Compound; Space group; Case; Theory; Remark; Result
MnCr(PO4)2; P2_1/m; -; r2SCAN+U; -; formation energy per atom -2.4 eV/atom
Na2ZrSe3; C2/m; hole-type charge carriers; HSE06 + spin-orbit coupling; -; "Seebeck coefficient (1e+18 cm⁻³ doping, 600 K) 582 μV K⁻¹; Seebeck coefficient (1e+19 cm⁻³ doping, 600 K) 386 μV K⁻¹; Seebeck coefficient (1e+20 cm⁻³ doping, 600 K) 207 μV K⁻¹; Seebeck coefficient (1e+21 cm⁻³ doping, 600 K) 90 μV K⁻¹"
lead sulfide; Pnma; hole-type charge carriers; r2SCAN + spin-orbit coupling; The undoped crystal's own electrons and holes change the coefficient by 10 μV/K or more up to 10¹⁸ per cm³ at 900 K, and the second set's often at heavier doping and lower temperature too. Those values hang on the gap, and on giving electrons and holes the same relaxation time. r2SCAN usually makes a gap too narrow. HSE06 gives these bands a gap of 1.31 eV; "Seebeck coefficient (1e+18 cm⁻³ doping, 600 K) 589 μV K⁻¹; Seebeck coefficient (1e+19 cm⁻³ doping, 600 K) 394 μV K⁻¹; Seebeck coefficient (1e+20 cm⁻³ doping, 600 K) 218 μV K⁻¹; Seebeck coefficient (1e+21 cm⁻³ doping, 600 K) 107 μV K⁻¹"
BaZnAsF; P4/nmm; -; r2SCAN; -; "band center of the strongest IR absorption 142 cm^-1; integrated molar absorption coefficient of the strongest IR band 518 km/mol; ΣI_IR 1289 km/mol; frequency of the highest polar LO mode 353 cm^-1"